Computed values

Formula	Space group	Functional	Remark	Result	expt.
Cs$_4$AgCdSnSb	Cm	hybrid DFT (HSE06)	-	calculated minimum direct energy gap 0.90 eV	-
DyTiNbO6	P21/c	hybrid DFT (HSE06)	4f levels left out	calculated minimum direct energy gap 4.97 eV	-
MnSiP5	Cm	hybrid DFT (HSE06)	-	calculated minimum direct energy gap 1.94 eV	-
Al$_2$O$_3$	R3m	hybrid DFT (HSE06)	-	calculated minimum direct energy gap 6.07 eV; theoretical density 3.76 g/cm^3; energy above the lowest-energy combination of other phases 107 meV per atom	Al2O3 (phase not stated): density = 3.97 g/cm³ (298 K, fiber); Al2O3 (α (corundum), R-3c): band gap = 9.0 eV (approximate value)